First-principles data

According to LDA, Sc<sub>Co</sub> in ZrCo<sub>2</sub>Si<sub>2</sub> (#139) (1/10 substitution) has a D(E) averaged from about 0.4 eV below to about 0.4 eV above E<sub>F</sub> of 0.589 states/eV per atom.
According to r2SCAN, Pd<sub>Ag</sub> (12-fold site) in Al<sub>7</sub>Ag<sub>5</sub>Sr (#44) (Pd doping level: 20%) has a D(E) averaged from about 0.4 eV below to about 0.4 eV above E<sub>F</sub> of 0.278 states/eV per atom.
According to r2SCAN, SnNi<sub>3</sub>Sc<sub>4</sub> (#12) has a D(E) averaged from about 0.4 eV below to about 0.4 eV above E<sub>F</sub> of 0.646 states/eV per atom.
According to PBEsol, Ag<sub>Cu</sub> in CuZrGe (#129) (1/8 substitution) has a D(E) averaged from about 0.4 eV below to about 0.4 eV above E<sub>F</sub> of 0.399 states/eV per atom.
At the HSE06 level, Si<sub>Ge</sub> (9-fold site) in Rh<sub>6</sub>LaGe<sub>4</sub> (#187) (Si doping level: 8.33%) shows a D(E) averaged from about 0.4 eV below to about 0.4 eV above E<sub>F</sub> of 0.284 states/eV per atom.
According to HSE06, a neutral Ca-on-Sb antisite in Ca2Pt3Sb (R-3m) (24-atom cell) has a D(E) averaged from about 0.4 eV below to about 0.4 eV above E<sub>F</sub> of 0.411 states/eV per atom.
At the PBEsol level, Ru substituting for Rh (next to 12 Rh) in YRh7 (Fm-3m) (1 in 28) shows a D(E) averaged from about 0.4 eV below to about 0.4 eV above E<sub>F</sub> of 0.994 states/eV per atom.
At the HSE06 level, Se<sub>S</sub> (site 1 of 2) in Sc<sub>6</sub>Ge<sub>2</sub>PS<sub>3</sub> (#2) (1/9 substitution) shows a D(E) averaged from about 0.4 eV below to about 0.4 eV above E<sub>F</sub> of 0.181 states/eV per atom.